Computed values

DFT (PBE) predicts that Ga₂NP in P3m1 has a unit-cell parameter a of 3.555 Å, a lattice parameter c of 5.900 Å, a mass density of 4.744 g cm⁻³, a mean NN distance of 2.090 Å and a minimum atomic pair distance r_min of 1.978 Å.